DFT results

1. Hf3Ir6Sc2Y [No. 71]: r2SCAN+SOC electronic density of states near the Fermi level (within about 0.4 eV) 0.521 states/eV per atom, formation energy referenced to the I4/mmm phases of ScHfIr2 and YHfIr2 4.689 meV atom⁻¹
2. HfMo14V [No. 65]: hybrid DFT (HSE06) electronic density of states near the Fermi level (within about 0.4 eV) 0.428 states/eV per atom